DFT results

| Crystal | Symmetry | Method | ΔH_mix relative to Na5HF4 (C2/m) and Na5HCl4 (C2/m) [meV atom⁻¹] |
|---|---|---|---|
| Cl3FHNa5 | Cm, No. 8 | GGA-PBEsol | 30.95 |